Computed values

- Li7MgCu4Ge4 (P-43m), wavelength: 633, thickness: 10: PBEsol difference in %R between polarizations (λ = 633 nm) 0 points, red-green coordinate a* minus yellow-blue coordinate b* 27
- K2C8Br (R-3m): r2SCAN difference in %R between polarizations (λ = 633 nm) 65 points, mean imaginary relative permittivity ε″ due to interband transitions in the 800–2500 nm range 0.1, volume-normalized absorption cross-section of a small spherical particle in water, averaged over λ = 700–1350 nm 38.6 μm² per μm³, volume-normalized absorption cross-section of a small spherical particle in water, averaged over λ = 400–700 nm 3.4 μm² per μm³
- Li3MgHf8Zr4N16 (Fmm2, no. 42): r2SCAN difference in %R between polarizations (λ = 633 nm) 35 points, mean imaginary relative permittivity ε″ due to interband transitions in the 800–2500 nm range 7.4, volume-normalized absorption cross-section of a small spherical particle in water, averaged over λ = 700–1350 nm 19.6 μm² per μm³, volume-normalized absorption cross-section of a small spherical particle in water, averaged over λ = 400–700 nm 13.4 μm² per μm³
- Dy2PS (R-3m, no. 166): r2SCAN difference in %R between polarizations (λ = 633 nm) 4 points, mean imaginary relative permittivity ε″ due to interband transitions in the 800–2500 nm range 2.0, volume-normalized absorption cross-section of a small spherical particle in water, averaged over λ = 700–1350 nm 32.1 μm² per μm³, volume-normalized absorption cross-section of a small spherical particle in water, averaged over λ = 400–700 nm 9.2 μm² per μm³
- Ca2CuTa3N6 (R-3m, no. 166): r2SCAN+rVV10 difference in %R between polarizations (λ = 633 nm) 4 points
- half-Heusler MgPtSb (F-43m): r2SCAN difference in %R between polarizations (λ = 633 nm) 0 points, mean imaginary relative permittivity ε″ due to interband transitions in the 800–2500 nm range 9.5, volume-normalized absorption cross-section of a small spherical particle in water, averaged over λ = 700–1350 nm 7.5 μm² per μm³, volume-normalized absorption cross-section of a small spherical particle in water, averaged over λ = 400–700 nm 25.6 μm² per μm³
- Sr2Y4Bi3O4Te (P4/mmm, no. 123): r2SCAN difference in %R between polarizations (λ = 633 nm) 26 points, red-green coordinate a* minus yellow-blue coordinate b* 41
- In11HfSn4O24 (C2), wavelength: 633, thickness: 10: r2SCAN+rVV10 difference in %R between polarizations (λ = 633 nm) 1 points, volume-normalized absorption cross-section of a small spherical particle in water, averaged over λ = 400–700 nm 9.5 μm² per μm³, volume-normalized absorption cross-section of a small spherical particle in water, averaged over λ = 700–1350 nm 6.0 μm² per μm³, mean imaginary relative permittivity ε″ due to interband transitions in the 800–2500 nm range 2.5